| Compound | Space group | Case | Theory | Result |
|---|---|---|---|---|
| 3C-SiC | F-43m | boron at the silicon position neighboring boron at the carbon position, 3C polytype, charge -1, spin 1/2, about C3v symmetry, nucleus: Si with 4 C at 1.88 to 1.89 Å, 4.79 Å from the atom with the most spin, mean of 3 alike | hybrid DFT (HSE06) | Voronoi spin population of the atom 0.003 electrons; spin-up minus spin-down p occupation in the atom's PAW sphere 0.001 electrons; d-projected spin magnetization within the atom's PAW sphere 0.001 electrons |
| baddeleyite-type HfO2 | - | yttrium at the hafnium position neighboring tantalum at the hafnium position, charge +1, spin 1/2, about C1 symmetry, nucleus: Y with 7 O at 2.16 to 2.37 Å, part of the defect, 2.37 Å from the atom with the most spin | hybrid DFT (HSE06) | Voronoi spin population of the atom -0.004 electrons; site-projected net spin of s character (PAW sphere) -0.001 electrons; spin-up minus spin-down p occupation in the atom's PAW sphere -0.002 electrons; d-projected spin magnetization within the atom's PAW sphere -0.005 electrons |